- OH-terminated amorphous SiO$_2$ (4.1 OH nm⁻²), band of the skeletal bend at CH bonded to two C and Ru (mixed with the bend of CH bonded to two C and Ru; skeletal bend at Ru bonded to five C and two O; one mode per cell) at the reacting site before the step O-H* + O-Ru(EtCp)* → (O)2Ru* + EtCpH (earlier: Ru(EtCp)(dmpd) binds at O-H and loses dmpd as Hdmpd; dmpd = 2,4-dimethylpentadienyl), computational cell 1.5 nm² in area: r2SCAN+rVV10 (remark: one small patch, and a learned potential made the glass) share of the named motion in the band 45 %